Computed values

## Ti₃HfCN₃ (space group No. 160), +1% biaxial strain in the (0001) plane
GFN1-xTB (tight binding) results
V/N: 9.9 A^3/atom